Crystal & Case & Method & Remark & Result \\
\hline
O vacancy near the interface of monoclinic HfO2 with its (001) face on amorphous SiO2 & 2.2 Å into the amorphous SiO2 from interface 1, total charge 0, reaction: among the atoms of Si-Si + NH3, a step that breaks Si-Si and N-H and forms Hf-O, Hf-N, Hf-O, Si-O and Si-H & RPBE + transition-state theory with a kT/h prefactor & one path at one site in one model; a more direct path may be much lower; not checked against measurements & log10 of the zero-point-corrected forward rate per second (at 125 °C) 4.2; log10 of the zero-point-corrected forward rate per second (at 400 °C) 8.0; log10 of the zero-point-corrected reverse rate per second (at 125 °C) -17.7; log10 of the zero-point-corrected reverse rate per second (at 400 °C) -5.0 \\
O vacancy near the interface of SiO2 on polar Al0.25Ga0.75N surfaces & 3.0 Å into the amorphous SiO2 from interface 1, the metal face, (0001), of Al0.25Ga0.75N against SiO2, total charge 0, reaction: Si-Si + a free H atom → Si• + H-Si, or a bridge of H & r²SCAN + transition-state theory with a kT/h prefactor & one path at one site in one model; not checked against measurements & log10 of the zero-point-corrected forward rate per second (at 125 °C) 10.7; log10 of the zero-point-corrected forward rate per second (at 400 °C) 11.8; log10 of the zero-point-corrected reverse rate per second (at 125 °C) 4.6; log10 of the zero-point-corrected reverse rate per second (at 400 °C) 8.2 \\
near-interfacial V_O in an amorphous Al2O3/SiO2 bilayer, both layers amorphous & 5.2 Å into the amorphous Al2O3 from interface 1, total charge 0, reaction: among the atoms of the O vacancy + H2, a step that breaks Al-O, Al-H, Al-H, Al-O, Al-H and Al-O and forms Al-O, Al-O, Al-O and Al-H & r²SCAN+rVV10 + transition-state theory with a kT/h prefactor & one path at one site in one model; a more direct path may be much lower; more than one step, with one saddle converged; not checked against measurements & log10 of the zero-point-corrected forward rate per second (at 125 °C) 1.3; log10 of the zero-point-corrected forward rate per second (at 400 °C) 6.3 \\
N3≡Ga• dangling bond near the SiO2/GaN polar-face interfaces & 0.7 Å into the GaN from interface 1, the Ga face, (0001), of GaN against SiO2, total charge 0, reaction: among the atoms of Ga-H + H2O, a step that breaks Ga-H and O-H and forms Ga-O, Ga-H and H-H & HISS + transition-state theory with a kT/h prefactor & one path at one site in one model; a more direct path may be much lower; not checked against measurements & log10 of the zero-point-corrected forward rate per second (at 125 °C) -0.1; log10 of the zero-point-corrected forward rate per second (at 400 °C) 5.4 \\
regular Si-Si bond near the SiO2/Si0.75Ge0.25(001) interface with Si0.75Ge0.25 strained to Si & 1.5 Å into the Si0.75Ge0.25 from interface 1, total charge 0, reaction: Si-Si + H2 → Si-H + H-Si & r²SCAN + transition-state theory with a kT/h prefactor & one path at one site in one model; not checked against measurements & log10 of the zero-point-corrected forward rate per second (at 125 °C) 0.9; log10 of the zero-point-corrected forward rate per second (at 400 °C) 6.0; log10 of the zero-point-corrected reverse rate per second (at 125 °C) -3.3; log10 of the zero-point-corrected reverse rate per second (at 400 °C) 3.5 \\
interfacial Si dangling bond (C₃ back-bonds) at nitrided SiO2 on polar 4H-SiC & 0.7 Å into the 4H-SiC from interface 1, the Si face, (0001), of 4H-SiC against nitrided SiO2, total charge 0, reaction: Si• + HCl → Si-Cl + H & HISS + transition-state theory with a kT/h prefactor & one path at one site in one model; not checked against measurements & log10 of the zero-point-corrected forward rate per second (at 125 °C) 10.8; log10 of the zero-point-corrected forward rate per second (at 400 °C) 11.9; log10 of the zero-point-corrected reverse rate per second (at 125 °C) 2.3; log10 of the zero-point-corrected reverse rate per second (at 400 °C) 6.9 \\
a Si dangling bond (backed by three Si) near the interface of Al2O3 on Si(001) & 0.5 Å into the Si from interface 2, the lower (001) face of Si against Al2O3, total charge -1, reaction: Si-H + H in a bond of the channel → bare Si + H2 & HSE06 + transition-state theory with a kT/h prefactor & one path at one site in one model; the bonds that change differ from those named; this method missed its lab check & log10 of the zero-point-corrected forward rate per second (at 125 °C) 0.2; log10 of the zero-point-corrected forward rate per second (at 400 °C) 5.7; log10 of the zero-point-corrected reverse rate per second (at 125 °C) 0.9; log10 of the zero-point-corrected reverse rate per second (at 400 °C) 6.1 \\
silicon dangling bond back-bonded to three silicon atoms near the interface of SiO2 with Si(001) (model #3) & 0.8 Å into the Si from interface 2, total charge 0, reaction: Si• + H2O → Si-OH + H & RPBE + transition-state theory with a kT/h prefactor & one path at one site in one model; the bonds that change differ from those named; the released atom ends up bonded, not free; an end point may not be fully relaxed; the reactants have a lower arrangement; not checked against measurements & log10 of the zero-point-corrected forward rate per second (at 125 °C) 4.3; log10 of the zero-point-corrected forward rate per second (at 400 °C) 8.0 \\
dangling bond of As3≡Ga• type near the In0.5Ga0.5As(110)/Al2O3 interface & 1.2 Å into the In0.5Ga0.5As from interface 1, the upper (110) face of In0.5Ga0.5As against Al2O3, total charge 0, reaction: Ga-H + H2O → Ga-OH + H2 & HISS + transition-state theory with a kT/h prefactor & one path at one site in one model; not checked against measurements & log10 of the zero-point-corrected forward rate per second (at 125 °C) 2.7; log10 of the zero-point-corrected forward rate per second (at 400 °C) 7.1 \\
host oxygen atom close to the GeO2/Ge(001) interface & 0.6 Å into the amorphous GeO2 from interface 1, total charge +1, reaction: H in a bond of the channel → H on the interface's O & HISS + transition-state theory with a kT/h prefactor & one path at one site in one model; an end point may not be fully relaxed; more than one step, with one saddle converged; the path dips below its start; the reactants have a lower arrangement; not checked against measurements & log10 of the zero-point-corrected forward rate per second (at 125 °C) 2.2; log10 of the zero-point-corrected forward rate per second (at 400 °C) 6.8 \\
oxygen vacancy near the Al2O3/Al0.25Ga0.75N(0001) interface & 1.1 Å into the amorphous Al2O3 from interface 1, the Ga face, (0001), of Al0.25Ga0.75N against Al2O3, total charge +2, reaction: H in the O vacancy + H on a nearby anion → the vacancy + H2 & HISS + transition-state theory with a kT/h prefactor & one path at one site in one model; the reactants have a lower arrangement; not checked against measurements & log10 of the zero-point-corrected forward rate per second (at 125 °C) 6.9; log10 of the zero-point-corrected forward rate per second (at 400 °C) 9.6 \\
germanium dangling bond with two Si back-bonds and one Ge back-bond near the SiO2/Si0.5Ge0.5(001) interface, Si0.5Ge0.5 relaxed & 0.9 Å into the Si0.5Ge0.5 from interface 1, total charge 0, reaction: Ge-H + HF → Ge-F + H2 & HSE06 + transition-state theory with a kT/h prefactor & one path at one site in one model; not checked against measurements & log10 of the zero-point-corrected forward rate per second (at 125 °C) -9.3; log10 of the zero-point-corrected forward rate per second (at 400 °C) 0.0; log10 of the zero-point-corrected reverse rate per second (at 125 °C) 1.4; log10 of the zero-point-corrected reverse rate per second (at 400 °C) 6.3 \\
ordinary bond between two As atoms in the near-interface region of Al2O3 on (001)-oriented, As-terminated GaAs & 1.0 Å into the GaAs from interface 1, the upper As-terminated (001) face of GaAs against Al2O3, total charge +1, reaction: among the atoms of As-H-As, a step that breaks As-As and As-H and forms As-As and As-H & r²SCAN + transition-state theory with a kT/h prefactor & one path at one site in one model; a more direct path may be much lower; not checked against measurements & log10 of the zero-point-corrected forward rate per second (at 125 °C) 5.1; log10 of the zero-point-corrected forward rate per second (at 400 °C) 8.5; log10 of the zero-point-corrected reverse rate per second (at 125 °C) 1.4; log10 of the zero-point-corrected reverse rate per second (at 400 °C) 6.3 \\
unsaturated bond on a Si atom bonded to three other Si atoms, close to the interface of HfO2 on Si(001) & 0.7 Å into the Si from interface 2, the lower (001) face of Si against HfO2, total charge 0, reaction: Si-H → bare Si + H on a nearby anion & HISS + transition-state theory with a kT/h prefactor & one path at one site in one model; the same calculation in HSE06 missed its lab check & log10 of the zero-point-corrected forward rate per second (at 125 °C) -4.6; log10 of the zero-point-corrected forward rate per second (at 400 °C) 2.8 \\
two-Si-backed N dangling-bond trap near Si3N4 on polar-face Al0.25Ga0.75N & 2.4 Å into the amorphous Si3N4 from interface 2, the N face, (000-1), of Al0.25Ga0.75N against Si3N4, total charge 0, reaction: N-H + H′2 → N-H′ + HH′ & RPBE + transition-state theory with a kT/h prefactor & one path at one site in one model; an end point may not be fully relaxed; more than one step, with one saddle converged; not checked against measurements & log10 of the zero-point-corrected forward rate per second (at 125 °C) -1.3; log10 of the zero-point-corrected forward rate per second (at 400 °C) 4.7 \\
Si-centred dangling bond with mixed Si₂Ge back-bonding in HfO2/SiO2/Si0.75Ge0.25(001) strained to Si & 0.4 Å into the Si0.75Ge0.25 from interface 1, the upper (001) face of Si0.75Ge0.25 against SiO2, total charge 0, reaction: Si-H + H′2 → Si-H′ + HH′ & RPBE + transition-state theory with a kT/h prefactor & one path at one site in one model; more than one step, with one saddle converged; the same calculation in HSE06 missed its lab check & log10 of the zero-point-corrected forward rate per second (at 125 °C) -19.0; log10 of the zero-point-corrected forward rate per second (at 400 °C) -5.7; log10 of the zero-point-corrected reverse rate per second (at 125 °C) -15.3; log10 of the zero-point-corrected reverse rate per second (at 400 °C) -3.5 \\
an O dangling bond (backed by three Hf) near the interface of amorphous HfO2 on monolayer MoS2 & 1.4 Å into the amorphous HfO2 from interface 2, total charge 0, reaction: O-H + H′2 → O-H′ + HH′ & HISS + transition-state theory with a kT/h prefactor & one path at one site in one model; more than one step, with one saddle converged; not checked against measurements & log10 of the zero-point-corrected forward rate per second (at 125 °C) -0.6; log10 of the zero-point-corrected forward rate per second (at 400 °C) 5.2; log10 of the zero-point-corrected reverse rate per second (at 125 °C) -0.6; log10 of the zero-point-corrected reverse rate per second (at 400 °C) 5.2 \\
regular Al-O bond near the interface of Al2O3-covered Ge(001) & 0.9 Å into the amorphous Al2O3 from interface 1, the upper (001) face of Ge against Al2O3, total charge 0, reaction: Al-O + HF → Al-F + H-O & HISS + transition-state theory with a kT/h prefactor & one path at one site in one model; a route with other bond changes is lower; not checked against measurements & log10 of the zero-point-corrected forward rate per second (at 125 °C) 0.2; log10 of the zero-point-corrected forward rate per second (at 400 °C) 5.7 \\
germanium dangling bond with two Si back-bonds and one Ge back-bond near the SiO2/Si0.25Ge0.75(001) interface, Si0.25Ge0.75 relaxed & 0.9 Å into the Si0.25Ge0.75 from interface 1, total charge 0, reaction: Ge• + H2O → Ge-OH + H & LC-ωPBE + transition-state theory with a kT/h prefactor & one path at one site in one model; the released atom ends up bonded, not free; not checked against measurements & log10 of the zero-point-corrected forward rate per second (at 125 °C) -0.6; log10 of the zero-point-corrected forward rate per second (at 400 °C) 5.1 \\
a Ga dangling bond (backed by three N) near the interface of HfO2 on GaN(0001) & 0.7 Å into the GaN from interface 1, the Ga face, (0001), of GaN against HfO2, total charge 0, reaction: Ga-H + H2O → Ga-OH + H2 & HSE06 + transition-state theory with a kT/h prefactor & one path at one site in one model; not checked against measurements & log10 of the zero-point-corrected forward rate per second (at 125 °C) -2.6; log10 of the zero-point-corrected forward rate per second (at 400 °C) 4.0; log10 of the zero-point-corrected reverse rate per second (at 125 °C) -3.5; log10 of the zero-point-corrected reverse rate per second (at 400 °C) 3.4 \\
O vacancy near the interface of amorphous SiO2 on rutile SnO2(101) & 1.9 Å into the rutile SnO2 from interface 1, total charge 0, reaction: the O vacancy + H2 → 2 H on its cations & RPBE + transition-state theory with a kT/h prefactor & one path at one site in one model; the H2 is bound to the site; not checked against measurements & log10 of the zero-point-corrected forward rate per second (at 125 °C) 10.8; log10 of the zero-point-corrected forward rate per second (at 400 °C) 11.9; log10 of the zero-point-corrected reverse rate per second (at 125 °C) -2.7; log10 of the zero-point-corrected reverse rate per second (at 400 °C) 3.9 \\
a Ge dangling bond (backed by three Ge) near the interface of SiO2 on Ge(001) & 1.1 Å into the Ge from interface 2, total charge +1, reaction: Ge-H + H in a bond of the channel → bare Ge + H2 & HSE06 + transition-state theory with a kT/h prefactor & one path at one site in one model; not checked against measurements & log10 of the zero-point-corrected forward rate per second (at 125 °C) 1.9; log10 of the zero-point-corrected forward rate per second (at 400 °C) 6.6 \\
an O dangling bond (backed by one Al and one H) near the interface of amorphous Al2O3 on monolayer WSe2 & 0.9 Å into the amorphous Al2O3 from interface 2, total charge 0, reaction: O-H → bare O + H on a nearby anion & RPBE + transition-state theory with a kT/h prefactor & one path at one site in one model; not checked against measurements & log10 of the zero-point-corrected forward rate per second (at 125 °C) 3.1; log10 of the zero-point-corrected forward rate per second (at 400 °C) 7.3 \\
an N dangling bond (backed by two Si) near the interface of SiO2 on Si3N4 & 2.8 Å into the amorphous Si3N4 from interface 2, total charge 0, reaction: N-H → bare N + H on a nearby anion & HISS + transition-state theory with a kT/h prefactor & one path at one site in one model; not checked against measurements & log10 of the zero-point-corrected forward rate per second (at 125 °C) -8.1; log10 of the zero-point-corrected forward rate per second (at 400 °C) 0.7 \\
a regular Si-N bond near the interface of Si3N4 on Si(001) & 1.7 Å into the amorphous Si3N4 from interface 2, total charge 0, reaction: among the atoms of Si-N + H2, a step that breaks H-H and forms Si-H and N-H & HSE06 + transition-state theory with a kT/h prefactor & one path at one site in one model; a more direct path may be much lower; not checked against measurements & log10 of the zero-point-corrected forward rate per second (at 125 °C) -17.9; log10 of the zero-point-corrected forward rate per second (at 400 °C) -5.1; log10 of the zero-point-corrected reverse rate per second (at 125 °C) -0.4; log10 of the zero-point-corrected reverse rate per second (at 400 °C) 5.2 \\